Computed values

Compound; Symmetry; System; Functional; Remark; Result
pristine p(2×2)-reconstructed Si(100) with buckled dimers; -; N atom (bonded to 3 C, and to Si of the surface) of intact adsorbed NMe3, coverage 0.85 per nm²; HSE06 ΔSCF on r2SCAN+rVV10 geometries; -; N 1s XPS peak position on a binding-energy scale zeroed at the adsorbate-free surface's vacuum level and calibrated with one measured line 406.41 eV
amorphous Si3N4 surface with 4.3 NH2 nm⁻² and 4.3 NH nm⁻²; -; "reaction [C5H7O2]* + Mo(MeCp)(CO)2(NO) → [C5H7O2]Mo(MeCp)(CO)(NO)* + CO (Mo(MeCp)(CO)2(NO) = dicarbonyl(methylcyclopentadienyl)(nitrosyl)molybdenum) at a full inhibitor layer of acetylacetone (enol) (bound by Hacac + NH2* → C5H7O2* + NH3; 3.4 per nm²), 1.16 nm² cell"; HSE06-D3(BJ)//r2SCAN+rVV10; "not checked against measurements; its edge-sharing tetrahedra may be unusually reactive; one patch of a glass that a learned potential made; the slab has a lower form"; "E(adsorbed products) − E(separated reactants) 0.48 eV; reaction energy between isolated reactants and isolated products 0.61 eV"
3C-silicon carbide; -; Ta_Si center, in its lowest form at each charge; HSE06 hybrid DFT; not checked against measurements; principal value of the isotropic elastic dipole tensor, P, for q = +1 and EF = E_VBM (positive = expansive) 10.7 eV
diamond-cubic Ge; Fd-3m; interstitial Fe, charge +1, 3 unpaired electrons; HSE06 hybrid DFT; "rough, as its electronic state depends on the k-points; rough, as an atom is too loosely held to be harmonic"; "smallest eigenvalue of the on-site force-constant matrix of Fe 2.7 eV/Å²; intermediate principal value of the onsite force-constant tensor Φii of the iron atom 2.9 eV/Å²; on-site force constant of Fe along the stiffest direction 6.0 eV/Å²"
silicon-rich a-SiN:H ([H] = 13 at.%, cell composition Si52N56H16); -; reaction Si-N + H2 → Si-H + H-N of one molecule with one Si-N bond, at one 1.71 Å bond picked as typical, with the attacked Si bonded to 4 N, and the leaving N to 3 Si at angles of 105° and 117° to the bond, in the product; r2SCAN+rVV10; "the glass is a bond-switching model; the attacked bond doesn't fully break"; "interatomic distance from the attacked Si center to the leaving-group N 1.86 Å; interatomic distance from the attacked Si center to the attacking H of the reacting molecule 1.53 Å; r(attacking H···transferred H) 2.29 Å; separation between the departing nitrogen and the hydrogen being transferred 1.03 Å"
(O2)_i in amorphous In–Ga–Zn–O (In:Ga:Zn = 2:1:1); -; at a site beside a void where it rests at charge 0 as a triplet O2 molecule, with O bonded to In at 2.61 Å, and O bonded to Zn at 2.30 Å; HSE06 hybrid DFT; "a learned potential made the glass; not checked against measurements, and a related check on crystals missed; one site in one model; includes a lasting rearrangement of the glass"; "(2-/0) thermodynamic transition level below the conduction band edge 0.84 eV; (1-/0) thermodynamic transition level below the conduction band edge 1.00 eV; (2-/1-) thermodynamic transition level below the conduction band edge 0.67 eV"
aqueous half-reaction [SbOF2(OH)3]²⁻ + 2 H⁺ + 2 e⁻ ⇌ [SbF2(OH)3]²⁻ + H2O; -; -; PBE0-D3(BJ)/SMD//B3LYP-D4 with 12 explicit outer waters; "the method's mean absolute error on like measurements is 0.19 V; a species often fell apart among outer waters"; standard reduction potential on the SHE scale 0.54 V
low-density a-InGaZnO4 (ρ = 5.24 g/cm³); -; "Ga atom (with a share of the trapped electrons; neighbours O at 1.86, 1.89 and 1.97 Å; nearest metal Zn at 2.49 Å; 1.37 Å from the defect) at an O vacancy (charge 0; the missing O was bonded to 1 In, 1 Ga and 1 Zn; nearest metals Ga at 1.4 Å, Zn at 1.8 Å, In at 2.2 Å, Zn at 3.0 Å and In at 3.5 Å)"; HSE06 ΔSCF on r2SCAN geometries; "not checked against measurements; a learned potential made the glass"; gallium 2p core-level binding energy minus its mean value in the film without defects -0.70 eV
neutral N atom interacting with a neutral Nb atom in vacuum; -; lowest electronic state found, head-on collision, by centre-of-mass energy; scalar-relativistic Hartree-Fock; not checked against measurements; "distance of closest approach at 1000 eV 0.4184 Å; distance of closest approach at 3000 eV 0.2706 Å"
hydrogenated amorphous silicon carbonitride (SiCN:H) with 39% H (modelled as Si36N22C28H54); -; reaction Si-C + CH3OH → Si-OCH3 + H-C of one molecule with one Si-C bond, at one 1.9 Å bond picked as typical, with the attacked Si bonded to 1 N and 3 C, and the leaving C to 1 H and 3 Si at angles of 104°, 110° and 121° to the bond, before the molecule comes; r2SCAN+rVV10; the glass is a bond-switching model; "partial charge of the attacked silicon from Bader analysis 2.82 e; atoms-in-molecules (AIM) net charge of the leaving carbon -2.09 e"
m-hafnia; -; C_O-H_i pair, charge -1, on the O site with 4 Hf at 2.14 to 2.25 Å, atom: O with 4 Hf at 2.12 to 2.33 Å and 1 C at 2.65 Å, 2.6 Å from the defect; r2SCAN meta-GGA; -; "net Bader charge on O in the ground state -1.35 e; Δq_Bader(O) relative to the pristine bulk 0.00 e"
wurtzite GaN with Sc on 25% of the cation sites; -; (0001) film at -3% biaxial strain, one quasi-random Ga36Sc12N48 cell; r2SCAN+rVV10; this method missed its lab check; "εxx^∞ (x ⊥ c) 5.57; εzz^∞ (z ∥ c) 5.84"
Pt adatom on free-standing DV-graphene; -; where it lands; r2SCAN+rVV10; -; "Bader partial charge of platinum 0.59 e; Hirshfeld spin moment of Pt 0.00 Bohr magnetons; net magnetic moment (spin) 0 Bohr magnetons; minimum Pt–C distance 1.97 Å"
free-standing (101) slab of polar orthorhombic (Pca21) ZrO2 with 12 cation layers; -; polar axis c, with 1 × (OH⁻ added on the positive face and H⁺ added on the negative face) per 37 Å² cell; r2SCAN+rVV10; "not checked against measurements; sensitive to the arrangement of H"; vacuum level of the positively polarized surface relative to the negatively polarized surface 0.21 eV
gas-phase dissociative ionization e⁻ + SiH2MeCl → SiH2Cl⁺ + CH3 + 2 e⁻; -; -; CCSD(T)//ωB97X-D3(BJ); not checked against measurements; thermochemical threshold at 0 K 11.72 eV
orthorhombic Pca2_1 ZrO2 doped with Ge on 6.25% of the cation sites, with uncompensated vacancies on 1.56% of the O sites; -; stress-free, one quasi-random Zr30Ge2O63 cell, single domain, axis 1 the long one and 3 along the polarization as counted from fluorite; r2SCAN meta-GGA; not checked against measurements; "C44 76 GPa; C55 65 GPa; C66 100 GPa"
reaction Ru(EtCp)(dmpd)* + O* → Ru(CH3C(CH)CHC(CH2)CH3)(EtCp)* + OH* on Ru(0001) precovered with 7.5 O per nm²; -; 1.59 nm² cell, dmpd: 2,4-dimethylpentadienyl; RPBE//rev-vdW-DF2; -; E_act vs. separately adsorbed reactants 1.06 eV
[TeOF6]2- (solvent: water); -; pentagonal bipyramidal, singlet; B3LYP-D4/C-PCM with 12 explicit outer waters; -; "mean distance from tellurium to the coordinated fluorine atoms 1.998 Å; mean Te–oxo bond distance 1.843 Å; H-bond count with outer waters (solute as donor) 0.00; no. of H-bonds accepted from outer H₂O 7"
N2 adsorbed on Si-terminated C54-TiSi2(111); -; -; detailed balance with unit sticking on optB88-vdW//rev-vdW-DF2; the same calculation in rev-vdW-DF2 missed its lab check on binding energies; "lg(k_des/s⁻¹) at T = 200 °C 12.3; lg(k_des/s⁻¹) at T = 300 °C 12.8; lg(k_des/s⁻¹) at T = 400 °C 13.1"
CH2NH adsorbed on Si-terminated PtSi(011) (axes b < a < c); -; -; r2SCAN+rVV10//rev-vdW-DF2; the same calculation in rev-vdW-DF2 missed its lab check; "Ead (negative = bound) -2.35 eV; formation energy referenced to gas-phase CH4, NH3 and H2 0.34 eV"
the gas-phase reaction HfBr3 → HfBr2 + Br; -; -; ωB97M(2)//PBE0-D3(BJ); not checked against measurements; reaction enthalpy at 298 K 434.4 kJ/mol
α-cristobalite SiO2(101) with 4.9 Q3 silanols (single Si-OH) per nm²; -; "reaction O-Si(SiCl3)Cl2* + H2O → O-Si(SiCl3)Cl(OH)* + HCl (co-reactant's ligand exchange; following O-H* + Si2Cl6 → O-Si(SiCl3)Cl2* + HCl; the grafted Si is bonded to one O of the surface; SiCl3 = trichlorosilyl), 1.63 nm² cell"; r2SCAN+rVV10; not checked against measurements; "ΔE_ads before reaction (negative if bound) -0.66 eV; energy of the separated products relative to the separated reactants -0.29 eV; reaction energy ΔE, separated reactants → adsorbed products (before desorption) -0.74 eV; energy required to desorb the gaseous product 0.44 eV"
electron-impact ion-pair formation from gas-phase Mo(CO)(N2) producing Mo(CO)⁻ and N2⁺; -; -; r2SCAN-D4//ωB97X-D3(BJ); "not checked against measurements; a ground state's spin is unsure"; thermochemical threshold at 0 K 15.82 eV
Mo(321) with adsorbed CH3CO; -; -; RPBE//rev-vdW-DF2; the same calculation in rev-vdW-DF2 missed its lab check; formation energy referenced to gas-phase CH4, H2O and H2 1.54 eV
trisilylamine adsorbed on amorphous Al2O3 with 7.2 OH per nm²; -; coverage 0.90 per nm², intact; r2SCAN+rVV10; "one small patch, and a learned potential made the glass; the surface is metastable, as it has a lower form"; "sum of the net atomic Bader charges over the adsorbate 0.00 e; E_vac(after adsorption) − E_vac(before adsorption) 0.14 eV"
B4 zinc(II) oxide; -; Vac_O-H_i pair, net spin 0 μB at charge +3 and 1 μB at charge +2, in a metastable form at charge +3; HSE06 hybrid DFT; "one charge is never the lowest (negative U); the pair isn't bound at some charges; such values missed their lab check"; ΔE_rel at q = +3, initial geometry q = +2 1.23 eV
aqueous cleavage of the B-O bond of B(OH)2-OPO(OH)2 (a cluster model of borophosphosilicate glass) by OH⁻; -; 3 further explicit waters, etchant at 1 mol/L, associative path; ωB97M-V/C-PCM//B3LYP-D4; this method missed its lab check; "relative Gibbs energy of the pre-reactive complex (25 °C, separated reactants as zero) -91.0 kJ/mol; free energy of the B–O bond-forming transition state TS1 relative to the isolated reactants at 25 °C -65.4 kJ/mol; ΔG(INT1, adduct) at 25 °C relative to separated reactants -71.8 kJ/mol; G(INT2, adduct) − G(separated reactants) at 25 °C -83.9 kJ/mol; free energy at 25 °C of the third activated complex (cleavage of the B-O bond) with the separated reactants taken as zero -65.8 kJ/mol; G_rel of the product complex (25 °C, reference: infinitely separated reactants) -102.8 kJ/mol"
O in place of one Si atom 0.6 Å below the Ni-terminated δ-Ni2Si(100) surface; -; axes b < a < c; BEEF-vdW on rescaled rev-vdW-DF2 geometries; the same calculation in rev-vdW-DF2 missed its lab check on pure metals; impurity segregation energy, E(this site) − E(same site type 3.5 Å deep) -1.77 eV
tetragonal perovskite BTO; -; K_Ba center; r2SCAN meta-GGA; "the perfect host is probably unstable at 0 K; this charge state isn't settled"; Q_Bader(K), q = +1 0.84 e
Ge dangling bond (backed by two Ge and one O) with added OH near the interface of Al2O3 on Ge(001); -; 0.8 Å into the Ge from interface 1, the upper (001) face of Ge against Al2O3; r2SCAN meta-GGA; "one site in one model; the passivant also bonds to other atoms; this method missed its lab check"; "length of the O-H bond, charge 0 0.965 Å; harmonic ν(O-H) at charge state 0 3769 1/cm; anharmonic oxygen-hydrogen stretching wavenumber, charge 0 3594 1/cm; harmonic ν̃(O–D) for defect charge 0 2744 1/cm; anharmonic ν(O-D), q = 0 2650 1/cm"
hydrogen interstitial (H_i) in amorphous In-Ga oxide with In:Ga = 1:1; -; 180-atom sample no. 3, Fermi level at the conduction band minimum, against ½H2; HISS; "a learned potential made the glass; not checked against measurements"; "E_f at the most stable site (q = +1) -0.72 eV; minimum E_form over sites (q = -1, non-hydride structures omitted at q = -1) 0.63 eV"
ZrSiO4; I41/amd; Al on Si's site, charge -1, atom: Zr with 8 O at 2.14 to 2.30 Å, 3.0 Å from the defect; HSE06 ΔSCF on r2SCAN geometries; such values missed their lab check, which had only other elements; Zr 3d core-level shift (CLS) referenced to the ideal bulk crystal -0.49 eV